Formula  Symmetry  Case  Theory  Mean of the two principal surface stresses (tension positive) [N/m]
Ta2PdSe6  C2/m  (40-1) surface, ending in Se over Se, Ta, Se and Pd  r2SCAN+rVV10  0.5
(001) Sc5GeSe5 surface  C2/m  outermost layer a half layer of Se, subsurface ScSe  DFT-r2SCAN  0.4
(0001) ErMn2 surface  P6_3/mmc  outermost layer a half layer of Mn, subsurface Er  DFT-r2SCAN  1.3
(011) Ca3Zn9Al2 surface  Immm  outermost layer a half layer of Zn, subsurface Zn and CaZnAl  DFT-r2SCAN  0.1
(001) FeIr2 surface  Cmcm  outermost layer FeIr2, subsurface FeIr2  DFT-r2SCAN  3.4
(10-10) CaZnGe surface  P6_3/mmc  outermost layer a half layer of Ca, subsurface ZnGe  DFT-r2SCAN  -0.4
(0001) Sc2RuAl3 surface  P6_3/mmc  outermost layer a half layer of Al, subsurface Sc  DFT-r2SCAN  2.0
(106) beta-TeO2 surface  -  outermost layer 0.5 O (out of TeO), subsurface Te0.5O0.5 (out of TeO2), a half layer of O, 0.5 O (out of TeO2), 0.5 Te (out of TeO), a half layer of TeO, a half layer of TeO2, a half layer of O, a half layer of O, a half layer of TeO2, a half layer of TeO, Te0.5O (out of TeO), TeO1.5 (out of TeO2), O, a half layer of O, Te0.5O1.5 (out of TeO2), TeO0.5 (out of TeO) and TeO  r2SCAN+rVV10  0.4
(001) Sr2GeN2 surface  P4_2/mbc  outermost layer Sr2GeN2, subsurface Sr2GeN2  DFT-r2SCAN  1.1
Ba3Ag4Bi4  Immm  (011) surface, ending in Ba over Ag and Bi  r2SCAN+rVV10  0.8
(001) Sn2(BF4)F3 surface  Pnma  outermost layer Sn, subsurface F  r2SCAN+rVV10  0.1
(131) NbRh2 surface  Cmmm  outermost layer Nb, subsurface 4 Rh  DFT-r2SCAN  2.5
(100) SrMg5Ga2 surface  Immm  outermost layer SrMg5Ga2, subsurface SrMg5Ga2  DFT-r2SCAN  -0.3
(10-12) BiAlIrO6 surface  P-31c  outermost layer 2 O, subsurface 2 O and AlIr  DFT-r2SCAN  -0.1
(110) Mn3Si surface  Fm-3m  outermost layer Mn3Si, subsurface Mn3Si  DFT-r2SCAN  -1.1
BaNi4O8  R-3m  (0001) surface, ending in half a plane of Ba over 4 O  DFT-r2SCAN  0.2
(001) CaRhIn surface  Pnma  outermost layer Ca, subsurface Rh  DFT-r2SCAN  0.7
(130) ZrSe3 surface  Cmcm  outermost layer Se, subsurface Se (out of ZrSe), Zr (out of ZrSe), Se and Se  r2SCAN+rVV10  0.3
Cs2GeSe3  C2/m  (20-1) surface, ending in Cs over Se  r2SCAN+rVV10  -0.2
(10-11) As2Se3 surface  P-3m1  outermost layer As, subsurface 3 Se  r2SCAN+rVV10  0.3
(001) SrHg2 surface  Imma  outermost layer Sr, subsurface 2 Hg  DFT-r2SCAN  0.7
(010) WMo3 surface  Cmcm  outermost layer WMo3, subsurface WMo3  DFT-r2SCAN  3.4
Y2MgCu2  P4/mbm  (100) surface, ending in Y over Cu  DFT-r2SCAN  0.5
(100) Mg(NH3)(H5BN)2 surface  P2_1/c  outermost layer a half layer of H, subsurface N  r2SCAN+rVV10  -0.1